Computed values

r²SCAN+rVV10 run on monoclinic La6CTe5 (C2/m) finished: states at the Fermi level per eV per atom of its element (La 5d) = 0.90, states at the Fermi level per eV per atom of its element (La 4f) = 0.12, states at the Fermi level per eV per atom of its element (C 2p) = 0.057, states at the Fermi level per eV per atom of its element (Te 5s) = 0.005, states at the Fermi level per eV per atom of its element (Te 5p) = 0.073
r²SCAN+rVV10 run on orthorhombic La2Te2S (Cmc21) finished: hole mass (along c) = 1.4 m_e, hole mass (along a) = 1.5 m_e, hole mass (along b) = 9.7 m_e